Within DFT-PBEsol, tetragonal CaTiIrAl (space group P4/nmm) (-1% (110) biaxial strain) (remark: doubtful: the average over energy may be far from the value at the Fermi level itself, and can even change the other way) is found to have a mean density of states in a window of roughly ±0.2 eV centred on EF of 0.332 states/eV per atom.